DFT results

Crystal	Case	Functional	Remark	log10(r/s⁻¹) for barrier crossing per vacant site from the gas at 1 Torr and 25 °C	log10(r/s⁻¹) for barrier crossing per vacant site from the gas at 1 Torr and 250 °C	log10(r/s⁻¹) for barrier crossing per vacant site from the gas at 1 Torr and 600 °C	log10 of the forward rate constant (s⁻¹) at 25 °C, starting from the adsorbed reactant	log10 of the forward rate constant (s⁻¹) at 250 °C, starting from the adsorbed reactant	log10 of the forward rate constant (s⁻¹) at 600 °C, starting from the adsorbed reactant
α-quartz SiO2(0001) with 9.7 geminal silanols per nm²	etch step (*O)2SiF2 + SF4(g) → (*O)SiF3 + *OSF3 (SF4 breaking the Si-O back bond), 1.44 nm² cell	transition-state theory on HSE06-D3(BJ)//r2SCAN+rVV10 with a CCSD(T) cluster correction	r2SCAN+rVV10 missed its lab check on barriers	-34.3	-19.7	-11.7	-30.3	-12.6	-3.2